DFT results

Within HSE06 ΔSCF on r2SCAN+rVV10 geometries, an Al atom (bonded to O and 2 C) of gaseous isopropoxodimethylaluminium (AlMe2(OiPr)) (isolated molecule) (remark: its lab check passed, but lacked some of these elements) is found to have an aluminum 2p3/2 core-electron binding energy shift (ΔCEBE) from Al bonded to 3 Cl in gaseous AlCl3 of -3.21 eV.
a P4mm BaTiO3(001) slab between two SrO-terminated SrVO3(001) electrodes held at the same potential (17 cation planes thick, ending in TiO2, cubic perovskite SrVO3 strained to fit the film, abrupt single-domain model, at the interface that the polarization points toward) was studied in r2SCAN+rVV10 (remark: not checked against measurements), where its surface density of contacts between the film's Ti and the electrode's Sr equals 25.4 per nm², its minimum distance between Ti in the film and Sr in the electrode equals 3.39 Å, its mean contact distance d(Ti_film–Sr_electrode) equals 3.39 Å, its surface density of contacts between the film's Ba and the electrode's Sr equals 6.4 per nm², its minimum distance between Ba in the film and Sr in the electrode equals 3.94 Å and its mean contact distance d(Ba_film–Sr_electrode) equals 3.94 Å.
One H2O molecule in organosilicate glass (SiCOH) with two methyl groups to three Si (modelled as Si27C18O45H54) (at one cell's bottleneck, centred 2 Å from the nearest atom of the undisturbed glass, closest contact H to H 2.08 Å) was studied in transition-state theory on r2SCAN+rVV10 (remark: not checked against measurements; the glass is a bond-switching model; may hold only below about 10^5 Pa; a lower path may be missing; uncertain by an order of magnitude or more; a real film may be far more permeable), where its log₁₀ gas permeability in mol·m/(m²·s·Pa), that cell, dilute limit, 25 °C equals -13.9.
The initial uptake of tetrakis(dimethylamido)hafnium after the inhibitor butylphosphonic acid (100 Pa; a layer with a one-molecule gap in each cell wherever it stays) on clean C54-type TiSi2(001) in comparison with amorphous HfO2 at a surface OH concentration of 6.7 per nm² (precursor at 10 Pa) was studied in transition-state theory on rev-vdW-DF2//r2SCAN+rVV10 (no better than guessing on published processes) (remark: this method missed its lab check on sticking probabilities; first steps on ideal surfaces, not a film's selectivity; one patch of a glass that a learned potential made; the limits are for a further step that takes 1 s or no time; the slab has a lower form; this approach missed its lab check on selectivity; uptake on HfO2 may be too high; uptake on TiSi2(001) is rough), where its lower bound on log10 of the TiSi2(001):HfO2 uptake-rate ratio at 150 °C equals -8.5, its lower bound on log10 of the TiSi2(001):HfO2 uptake-rate ratio at 250 °C equals -8.9, its upper bound on log10(r_TiSi2(001)/r_HfO2) at 150 °C equals -5.6 and its upper bound on log10(r_TiSi2(001)/r_HfO2) at 250 °C equals -4.7.
Within rev-vdW-DF2, TiNBr on the N/Ti-terminated (100) surface of TiN (remark: this method missed its lab check) is found to have a formation energy taking Ti(s), HBr(g), NH3(g) and H2(g) as the reference states of -1.77 eV.
monoclinic P21/c Hf0.5Zr0.5O2 (clamped to the polar phase's (011) plane at -3% biaxial strain, in its own lowest orientation, one quasi-random Hf16Zr16O64 cell) was studied in r2SCAN+rVV10, where its Q_Bader(Hf), mean equals 2.73 e, its Q_Bader(Zr), mean equals 2.69 e and its Q_Bader(O), mean equals -1.35 e.
Within DD-PBE0 on HSE06 geometries, C on Si's site next to a vacancy of Si in diamond cubic Si [Fd-3m] (charge -1, spin 1/2, about Cs symmetry, nucleus: Si with 4 Si at 2.36 Å, 3.8 Å from the atom with the most spin) is found to have an integrated spin magnetization in the atom's Voronoi volume of 0.037 electrons.
the Σ33 (118)[1-10] symmetric tilt grain boundary in bcc Ta was studied in LAK + Landauer transport (remark: the same calculation in r2SCAN missed its lab check), where its AR equals 0.660 fΩ m², its mean reflection coefficient for electrons equals 52.7 % and its Landauer conductance per unit area equals 0.7992 ×10¹⁵ S/m².
A Ga atom (bonded to 4 O at 1.83 to 1.91 Å) in InGaZnO4 (amorphous) (defect-free, quenched sample 2) was studied in LAK on r2SCAN geometries (remark: such values missed their lab check; a learned potential made the glass), where its C_Q (e²qQ/h) of ⁷¹Ga equals 16.6 MHz.
a single Hf_Ir defect on a site 0.7 Å under the stepped (211) surface of Ir was studied in rev-vdW-DF2 (remark: this method missed its lab check on pure metals), where its Hf-for-Ir substitution energy vs. solid hafnium and iridium equals -3.04 eV and its segregation energy ΔE_seg referenced to a like site 4.6 Å beneath the surface (negative values favour this site) equals -0.78 eV.
an isolated O adatom on the bare GaN(10-10) surface was studied in r2SCAN+rVV10 (remark: the program warned about an electronic state), where its shortest interatomic distance to Ga at the top of the lowest hopping barrier equals 1.81 Å, its Δz from the clean surface's topmost atom, at the saddle point of the hop with the lowest activation energy equals 1.66 Å, its Bader charge at the transition state of the lowest-barrier hop equals -0.71 e and its magnitude of the adatom's Hirshfeld spin moment at the transition state of the lowest-barrier hop equals 0.77 μ_B.
SnO2 (P42/mnm) with a substitutional chlorine concentration of 1.1×10²¹ cm⁻³ (2.08% of the oxygen positions) (periodic array of neutral dopants, at the undoped r2SCAN lattice, site symmetry mm2, no spin-orbit coupling) was studied in r2SCAN meta-GGA (remark: the same calculation in HSE06 missed its lab check; another form is close in energy, and other methods may prefer it), where its Fermi level position with respect to the valence band edge (EF − Ev) equals 3.077 eV, its doping-induced increase in optical bandgap equals 1.483 eV, its m*_opt (electrons) equals 0.406 m0 and its bare plasma energy equals 1.98 eV.
Within HSE06 hybrid DFT, a-InGaZnO (In:Ga:Zn = 4:2:3) with one O atom replaced by F (at an O site originally bonded to In at 2.05 Å, In at 2.10 Å, In at 2.11 Å, Fermi level at the conduction band minimum, against ½F2 and ½O2) (remark: a learned potential made the glass; not checked against measurements; one site in one model) is found to have a ΔEf (charge +1) of -1.10 eV and a ΔEf (charge -1) of 0.27 eV.
Within rev-vdW-DF2//r2SCAN+rVV10, the reaction O-AlMe(OiPr)* + O3 → O-Al(OiPr)(OOOMe)* (oxidant's insertion; following O-H* + AlMe2(OiPr) → O-AlMe(OiPr)* + CH4; the grafted Al is bonded to one O and one OH of the surface) on hydroxylated α-Al2O3(0001), with 15.3 bridging OH per nm² (1.37 nm² cell) (remark: not checked against measurements; a barrierless path may exist; a higher saddle may lie on the way; a lower path may exist; its electronic state is in doubt; one determinant describes ozone poorly; the saddle covers only a later part of the step; the saddle may be that of another motion) is found to have an activation energy from the start of the reaction path of 0.08 eV, a transition state energy with respect to the isolated reactants of -0.95 eV and an activation energy of the reverse reaction of 2.33 eV.
Tetrakis(dimethylamido)hafnium adsorbed on a full inhibitor layer of diethyl sulfide (bound by Et2S → C4H9S* + ½ H2; 2.7 per nm²) on bare copper(111) (1.48 nm² cell, gas at 10 Pa) was studied in transition-state theory on rev-vdW-DF2//r2SCAN+rVV10 (remark: not checked against measurements; with estimated vibrations), where its log10 of the equilibrium fractional coverage by the intact molecule at 250 °C, ignoring reactions equals -9.9.
Within rev-vdW-DF2, the elementary step Al(CH3CH(CH2)CH3)(ads) → Al(ads) + CH3CH(CH2)CH3(ads) on the mixed Al/Ni-terminated NiAl(110) surface (remark: this method puts whole depositions too far uphill) is found to have a ΔE_rxn (species adsorbed separately) of 1.25 eV.